Simulation summary

According to r2SCAN, Y6Zn23C (Fm-3m, cubic) has an atomic volume of 16.4 Å3/atom.
According to r2SCAN, V2CrCo (P4/mmm, tetragonal) has a formation enthalpy of -0.08 eV per atom.
At the HSE06 level, NaReO2F4 (P-42_1m, tetragonal) shows a calculated smallest direct band-gap energy Eg,dir of 5.05 eV, a calculated SOC-corrected band gap of 4.93 eV and a calculated SOC-corrected minimum direct gap of 4.93 eV.
According to r2SCAN+U, Rb2ZnMnF6 (Fm-3m, cubic) has a quadrupole asymmetry parameter for manganese of 0.00, a Mn quadrupolar coupling constant CQ (absolute value) of 0.062 MHz, a highest ν_NQR(Mn) of 0.019 MHz, a Vzz at the F nucleus of 8.23 ×10²¹ V/m² and a quadrupole asymmetry parameter for fluorine of 0.00.
According to r2SCAN, Hf3NiPdAuAl3 (P-6, hexagonal) has a bare conduction-electron plasma energy Ep of 2.89 eV, a minimum unscreened ħω_p over polarizations of 0.97 eV, a lowest plasmon frequency of 16.11 eV, a solar absorptance of an opaque sample of 44 %, a luminous transmittance of a 10 nm thick film of 22 % and a hyperbolic spectral bandwidth Δ(ħω) of 0.26 eV.
According to r2SCAN, KBa3IrO6 (R-3c, rhombohedral) has a modulus of rigidity (G) of 39.1 GPa, a Young's modulus E of 101 GPa, a Poisson's coefficient ν of 0.29, a density of 6.59 g/cc, an inverse volume compressibility of 80.2 GPa and a universal elastic anisotropy (AU) of 0.08.
According to r2SCAN+rVV10, Bi2TeSI2 (Pm) has an in-plane electron effective mass of 0.24 m₀, a me* (DOS) of 0.41 m₀, an effective conduction band density of states (300 K) of 6.6e+18 cm^-3, a gap to the next-higher conduction band of 0.54 eV, an effective hole mass of 1.5 m₀ and an effective mass of holes within the layers of 1.2 m₀.
At the HSE06 level, Ca2P2S6 (R-3, rhombohedral) shows a calculated electronic band gap of 3.78 eV.